DFT results

Within BEEF-vdW, a (1 0 0)-oriented surface of Rh<sub>3</sub>Pt intermetallic (I4/mmm) (7.6 Å thick) is found to have an electronic density of states near the Fermi level (within about 0.2 eV) of 1.834 states/eV per atom. SrMg<sub>2</sub>InSn intermetallic (I4mm) was studied in AM05, where its electronic density of states near the Fermi level (within about 0.2 eV) equals 0.259 states/eV per atom.